DFT results

bare Cu(111) surface, ordered monolayer of the carboxylic acid C12H24O2 (R-COOH → RCOO* + ½ H2, R = undecyl), molecules packed at 5.21 per nm², 2 to a cell; optB88-vdW on rev-vdW-DF2 geometries (remark: not checked against measurements); per-molecule reaction energy ΔEr (from the uncoated surface and gaseous reactant, ΔEr < 0 favorable): -1.96 eV
pristine anatase TiO2(101), ordered monolayer of the amine C4H11N (R-NH2 → RNH2*, R = butyl), molecules packed at 2.58 per nm², 1 to a cell; optB88-vdW on rev-vdW-DF2 geometries (remark: not checked against measurements); per-molecule reaction energy ΔEr (from the uncoated surface and gaseous reactant, ΔEr < 0 favorable): -1.71 eV
bare Mo(110), ordered monolayer of the phosphonic acid C11H25O3P (R-PO(OH)2 → RPO3H* + ½ H2, R = undecyl), 4.09 molecules per nm², 2 per cell; BEEF-vdW on rev-vdW-DF2 geometries (remark: not checked against measurements); per-molecule reaction energy ΔEr (from the uncoated surface and gaseous reactant, ΔEr < 0 favorable): -2.91 eV; WF of the uncoated surface: 4.80 eV
bare W(110) surface, ordered monolayer of the carboxylic acid C12H24O2 (R-COOH → RCOO* + ½ H2, R = undecyl), molecules packed at 4.72 per nm², 1 to a cell; r2SCAN+rVV10 on rev-vdW-DF2 geometries (remark: not checked against measurements); per-molecule reaction energy ΔEr (from the uncoated surface and gaseous reactant, ΔEr < 0 favorable): -3.13 eV; WF of the uncoated surface: 5.02 eV